DFT results

crystal  case  theory  remark  I_IR lost per cell (one line of equal height) [km/mol]
α-cristobalite SiO2(101) surface with 4.9 single silanol groups per nm²  loss peak (mostly the O-H stretch of hydrogen-bonded OH bonded to Si) in the infrared difference spectrum (after less before, reacting groups only, field normal to the surface, 20 cm-1 line width) of the step O-HfCl2(OH)* + H2O → O-HfCl(OH)2* + HCl (earlier: HfCl4 binds at O-H and loses Cl as HCl, then H2O replaces the grafted group's Cl with OH, releasing HCl), cell area 1.6 nm²  r2SCAN+rVV10  not checked against measurements; the product may have lower forms  270
uncovered (111) face of rhodium  loss peak (mostly the symmetric C-H stretch of CH3 bonded to Al) in the infrared difference spectrum (after less before, reacting groups only, field normal to the surface, 20 cm-1 line width) of the step Cl* + AlMe2* → AlMe2Cl (earlier: AlMe2Cl monomer dissociates at its bond to Cl), cell area 1.0 nm²  r2SCAN+rVV10  not checked against measurements; the product may have lower forms  5.8
otherwise clean Si(001)-(2×1) surface  loss peak (mostly the Si-H stretch of SiH bonded to three Si) in the infrared difference spectrum (after less before, reacting groups only, field normal to the surface, 20 cm-1 line width) of the step Cl* + H* → HCl(g) (at the two atoms of one dimer (Si-Cl and Si-H)), cell area 2.4 nm²  r2SCAN+rVV10  not checked against measurements; the product may have lower forms  12
amorphous InGaZnO4 surface with 6.9 OH groups per nm²  loss peak (mostly the umbrella of CH3 bonded to C) in the infrared difference spectrum (after less before, reacting groups only, field normal to the surface, 20 cm-1 line width) of the step O-H* + O-ZnEt* → (O)2Zn* + C2H6 (earlier: ZnEt2 binds at O-H and loses Et as C2H6), cell area 1.2 nm²  r2SCAN+rVV10  not checked against measurements; one small patch, and a learned potential made the glass; the product may have lower forms  2.4